Simulation summary

Compound & System & Theory & Remark & Transition level above valence band of monoclinic HfO2 (-1/-2) [eV] \\
\hline
Mg on Hf's site near the interface of monoclinic HfO2(001) on amorphous SiO2 & 1.2 Å into the monoclinic HfO2 layer from interface 2, 7-fold coordinated by O & HISS & one site in one model; the same calculation in HSE06 missed its lab check & 2.34 \\